When CoMnC₂O₆ in R-3, rhombohedral ((0001)-plane biaxial strain: -0.75%) is calculated with PBE, the max. atomic spin moment ms is 4.467 μ_B, the energy relative to the unstrained structure is 1.144 meV/atom and the mean in-plane stress σ∥ (positive = tensile) is -1.781 GPa. We ran PBE+D3 on cubic AlP and found that its atomic volume is 21 A^3/atom. We ran PBE on Mo₂Hf₂CN in Cmmm, orthorhombic ((010)-plane biaxial strain: +2%) and found that its near-Fermi-level density of states (DOS, window half-width ≈ 0.2 eV) is 0.643 states/eV per atom. We ran PBEsol on AuCuSnBi in P3m1 and found that its enthalpy of formation is -0.1 eV per atom. When ordered PbSn₂Se₁.₅Te₁.₅ in P2/m, monoclinic ((001)-plane biaxial strain: -3.6%) is calculated with LDA, the energy relative to the unstrained structure is 18.06 meV/atom and the mean in-plane stress σ∥ (positive = tensile) is -2.570 GPa. When Ga₂InP₃ in I-4m2, tetragonal ([100] axis strained uniaxially by -1.2%) is calculated with HSE06@PBE, the calculated band gap Eg is 1.9 eV. When wurtzite BN ([0001] axis strained uniaxially by -1.5%) is calculated with PBE, the mh* (harmonic average over directions) is 0.704 mₑ, the energy relative to the unstrained structure is 4.360 meV/atom and the axial stress under uniaxial loading (tensile positive) is -15.81 GPa. When CoCdO₂ in Pbam, orthorhombic is calculated with r2SCAN, the total magnetic moment per atom is 0.0 μB per atom. When Y4GaAlAs6 in P3m1 is calculated with PBE, the mh* (harmonic average over directions) is 0.212 mₑ. We ran rVV10 on ordered SnW₀.₅Mo₀.₅S₄ in Pmm2, orthorhombic and found that its largest Sn–ligand distance in the first coordination shell is 2.838 Å. When Zn₈PdV₃ in P4/mmm, tetragonal is calculated with PBE (remark: not the ground state; doubtful), the total magnetic moment per atom is 0.0 μB per atom. When rock-salt NbC in Fm-3m, cubic (at the lattice parameters of NbN) is calculated with PBE, the C44 is 174.4 GPa. Measurements on unstrained NbC (rock salt, Fm-3m) find a C44 of 150 GPa (single crystal). We ran PET-OMat-S (machine-learned potential) on GaAl₂NP₂ in P3m1, trigonal and found that its enthalpy of formation is -0.4 eV per atom. We ran PBE on Ge₃HfF₁₀ in Pmmm, orthorhombic (at the lattice parameters of Sn₃HfF₁₀) and found that its mean NN distance is 2.302 Å and its avg. 1NN shell distance (Ge site) is 2.713 Å. When ordered SrHf₀.₅Ti₀.₅O₃ in Amm2, orthorhombic (initial space group Cm) is calculated with PBEsol, the atomic volume is 13 A^3/atom. When SnGe₅Se₂Te₄ in Cm, monoclinic ([001] axis strained uniaxially by -2%) is calculated with PBE, the electron band mass is 0.22 mₑ.